First-principles data

When an added In atom in a-CaMgSi2O6 (charge q = +1, average of all cells) is calculated with r2SCAN (remark: a learned potential made the glass), the atoms-in-molecules charge of In in the pre-migration state is 0.81 e, the net spin moment at the start of migration is 0.0 μ_B, the distance from In to its nearest atom at the start of migration is 2.34 Å and the E_strain(IS) of the amorphous host, migration is 0.97 eV.